Computed values

With r²SCAN+rVV10, we obtain for the band of the symmetric N-C stretch of CH3 bonded to N (mixed with the rock of CH3 bonded to N; one mode per cell) at the reacting site after the step O-Hf(C5H5)(NMe2)2* → O-HfH(C5H5)(NMe2)* + MeN=CH2 (earlier: HfCp(NMe2)3 binds at O-H and loses NMe2 as HNMe2) on α-cristobalite SiO2(101) with a single-silanol density of 4.9 nm⁻² (1.6 nm² surface cell) (remark: not checked against measurements; the product may have lower forms) an infrared intensity (per cell, field normal to the surface) of 8.2 km/mol.

With DFT (PBEsol), we obtain for the band of the Si-H stretch of SiH bonded to three Si (2 modes per cell) at the reacting site after the step O-H* + MoO2Cl2 → O-MoO2Cl* + HCl on dimerized Si(100)-(2×1) slab with one Si–OH and one Si–H bond per dimer (all Si–OH on the same side of the row) (1.2 nm² surface cell) (remark: not checked against measurements; the product may have lower forms) an infrared intensity (per cell, field normal to the surface) of 15 km/mol.

With DFT (PBEsol), we obtain for the band of the scissor of NH2 bonded to two Si (one mode per cell) at the reacting site after the step N-MoF5* + NH3 → N-MoF4(NH2)* + HF (earlier: MoF6 binds at N-H and loses F as HF; one surface proton had also moved) on β-Si3N4(0001) with 6.0 NH2 and 6.0 NH per nm² (1.5 nm² cell) (remark: not checked against measurements; the product may have lower forms; rough, from few k-points) an infrared intensity (per cell, summed over both in-plane directions) of 120 km/mol.

With DFT (PBEsol), we obtain for the band of the symmetric C-H stretch of CH3 bonded to N (mixed with the C-H stretch of CH2 bonded to C and N; the higher in wavenumber of 2 such; one mode per cell) at the reacting site after the step Ge-H* + Hf(NEtMe)4 → Ge-Hf(NEtMe)3* + HNEtMe on (2×1)-reconstructed Ge(100) surface with each dimer atom capped by a single H (1.3 nm² surface cell) (remark: not checked against measurements; the product may have lower forms) an infrared intensity (per cell, field normal to the surface) of 0.1 km/mol.

With r²SCAN+rVV10, we obtain for the band of the Si-N stretch of N bonded to three Al and Si (mixed with the skeletal bend at Al bonded to four N; one mode per cell) at the reacting site after the step SiMe3(NMe2) → SiMe3* + NMe2* on bare AlN(10-10) (0.9 nm² surface cell) (remark: not checked against measurements; the product may have lower forms) an infrared intensity (per cell, field normal to the surface) of 51 km/mol.

Calculations on the band of the O-H stretch of hydrogen-bonded OH2 bonded to Ga (the highest in wavenumber of 5 such; one mode per cell) on GaN(0001) surface with 75% of the surface Ga sites terminated by OH and 25% by H2O (1.0 nm² surface cell) with DFT (PBEsol) (remark: not checked against measurements; the slab has an unscreened polarization field; rough, from few k-points) yield an infrared intensity (per cell, summed over both in-plane directions) of 1400 km/mol.